Calculated properties

Compound, Method, Shortest bond from adsorbate I to surface Al [Å], Shortest bond from adsorbate I to surface Cu [Å], Longest Al-C bond length within the adsorbate [Å], Longest C-C bond length within the adsorbate [Å], Al-I bond length within the adsorbate [Å]
Al(CH3CH(CH2)CH3)3I adsorbed on Al/Cu-terminated θ-CuAl2(101), rev-vdW-DF2, 2.72, 2.80, 2.02, 1.54, 2.98